Computed values

According to r²SCAN, a (201) slab of Ni5IrGa2 [Pbam] has a workfunction of 4.83 eV. According to r²SCAN, MoNiP2 [P6_3/mmc] has a density of 6.72 g/cm³, a ΔE vs. competing phases of -31 meV per atom, a cohesive energy Ec of 4.89 eV atom⁻¹ and a D(EF) of 0.26 per eV per atom.